{"formula": "W (110), bare", "case": "reaction MoF6 → MoF5* + F* at a full inhibitor layer of ethanol (bound by EtOH → C2H5O* + ½ H2; 6.7 per nm²), less one molecule per cell,, lateral cell area 1.48 nm², under 10 Pa of gas", "xc": "transition-state theory on r²SCAN+rVV10", "remark": "not checked against measurements; each molecule is taken to wait as the bound ion; from a constrained structure, not a true saddle; the adsorbed precursor is ionized, so this holds only at about one per cell; the inhibitors move aside, over an unknown barrier; the reference layer relaxed to a lower form; the top may be a constrained point on the way into the layer; with estimated vibrations", "log10 of the attempt frequency for reaction from the adsorbed state in s⁻¹ at 400 °C": 12.2, "log10 of the rate constant from the adsorbed state in s⁻¹ at 400 °C": 5.5}
{"formula": "Cu (111), bare", "case": "reaction Ru(chd)(CO)3 → Ru(CO)3* + chd* (Ru(chd)(CO)3 = tricarbonyl(1,3-cyclohexadiene)ruthenium) at a full inhibitor layer of 3-hexyne (bound by hexyne → C6H9* + ½ H2; 2.7 per nm²), less one molecule per cell,, lateral cell area 1.48 nm², under 10 Pa of gas", "xc": "transition-state theory on r²SCAN+rVV10", "remark": "not checked against measurements; from a constrained structure, not a true saddle; the inhibitors move aside, over an unknown barrier; the top may be a constrained point on the way into the layer; with estimated vibrations", "log10 of the attempt frequency for reaction from the adsorbed state in s⁻¹ at 250 °C": 12.1, "log10 of the rate constant from the adsorbed state in s⁻¹ at 250 °C": 7.7}
{"formula": "Ru (0001), bare", "case": "reaction Ru(tmm)(CO)3 → Ru(tmm)(CO)2* + CO* (Ru(tmm)(CO)3 = tricarbonyl(trimethylenemethane)ruthenium) at a full inhibitor layer of imidazole (bound by imidazole → C3H3N2* + ½ H2; 4.4 per nm²), less one molecule per cell,, lateral cell area 1.57 nm², under 10 Pa of gas", "xc": "transition-state theory on r²SCAN+rVV10", "remark": "not checked against measurements; from a constrained structure, not a true saddle; the inhibitors move aside, over an unknown barrier; the top may be a constrained point on the way into the layer; with estimated vibrations", "log10 of the attempt frequency for reaction from the adsorbed state in s⁻¹ at 250 °C": 12.8, "log10 of the rate constant from the adsorbed state in s⁻¹ at 250 °C": 1.1}